First-principles data

crystal & case & theory & remark & ⁶⁹Ga isotropic hyperfine coupling [MHz] & dipolar hyperfine coupling T(⁶⁹Ga) (A∥ = A$_{iso}$ + 2T) [MHz] \\
\hline
alpha-GaN & iron at the gallium position paired with a vacancy on the gallium sublattice, charge -3, spin 5/2, about C1 symmetry, nucleus: Ga with 4 N at 1.92 to 1.96 Å, 3.2 Å from the atom with the most spin, the higher in isotropic coupling's size of 2 such & DD-PBE0 on HSE06 geometries & the isotropic part lacks core polarization & 8.42 & 0.80 \\